Computed values

Q: What does EAM (force field) give for a (11-20)-oriented surface of Ta-Cu compound TaCu2 (P6/mmm) (slab thickness = 8.4 Å)?
A: The surface energy is 1.73 J/m².

Task: estimate the MACE-MPA-0 (machine-learned potential) result for a (001)-oriented surface of Hf-Cr-Al compound HfCrAl4 (Pmma) (slab thickness = 13.1 Å).
Answer: surface energy 1.22 J/m²

Q: What does rev-vdW-DF2 give for the (110) surface of AuCu (Pm-3m) (4.3 Å film) (remark: doubtful: it includes the strain energy of another functional's geometry)?
A: The surface energy is 1.29 J/m².

Q: What does PET-OMat-S (machine-learned potential) give for a (100)-oriented surface of copper indium aluminum selenide (Cu2InAlSe4) (I-42m) (slab thickness = 5.7 Å)?
A: The surface energy is 0.55 J/m².

Q: What does mBEEF give for the (11-20) surface of AlNbC2 (R-3m) (4.7 Å film) (remark: doubtful: it includes the strain energy of another functional's geometry)?
A: The surface energy is 2.86 J/m².

Q: What does r2SCAN+rVV10 give for the (110) surface of NbNiAl2 (P4/mmm) (6.0 Å film)?
A: The surface energy is 2.19 J/m².

Q: What does PBEsol give for a (100)-oriented surface of scandium bismuth oxide (Sc4Bi2O) (I4/mmm) (slab thickness = 6.4 Å)?
A: The surface energy is 1.07 J/m².

Task: estimate the AM05 result for a (101)-oriented surface of Ta-Rh-Pt compound Ta5Rh4Pt (P4/mmm) (slab thickness = 11.2 Å) (remark: doubtful: it includes the strain energy of another functional's geometry).
Answer: surface energy 3.06 J/m²

Q: What does r2SCAN give for a (010)-oriented surface of lanthanum copper oxide (La2Cu2O5) (Pbam) (slab thickness = 10.4 Å)?
A: The surface energy is 0.71 J/m².

Q: What does PBEsol give for the (100) surface of GdOCl (P4/nmm) (9.7 Å film)?
A: The surface energy is 0.82 J/m².

Q: What does r2SCAN give for a (11-20)-oriented surface of Sr-Ga compound SrGa5 (P6/mmm) (slab thickness = 4.6 Å)?
A: The surface energy is 0.60 J/m².

Task: estimate the PBEsol result for the (010) surface of Ca2ZnNAs (P21/m) (7.6 Å film).
Answer: surface energy 1.04 J/m²

Task: estimate the CHGNet 0.3.0 (machine-learned potential) result for a (11-20)-oriented surface of sodium copper sulfide (NaCu4S4) (P-3m1) (slab thickness = 7.5 Å).
Answer: surface energy 0.22 J/m²

Task: estimate the MACE-MPA-0 (machine-learned potential) result for the (100) Cd3S2Te surface (Imm2) (slab thickness = 6.4 Å).
Answer: surface energy 0.27 J/m²

Task: estimate the PET-OMAD-S (machine-learned potential) result for a (110)-oriented surface of tantalum vanadium carbide (Ta3V2C5) (I4/mmm) (slab thickness = 4.3 Å).
Answer: surface energy 1.67 J/m²

Task: estimate the r2SCAN result for the (100) surface of EuAgSeF (P4/nmm) (10.2 Å film) (remark: doubtful: it includes the strain energy of another functional's geometry).
Answer: surface energy 0.80 J/m²